[rev-vdW-DF2] CsIBr₂ in P6₃/mmc: formation energy = -1.2 eV per atom
[PET-OMat-S (machine-learned potential)] Pb4Cd2S3Se3 in C2/m, +0.75% uniaxial strain along [010] (remark: without LO-TO splitting): top zone-centre optical mode = 198 1/cm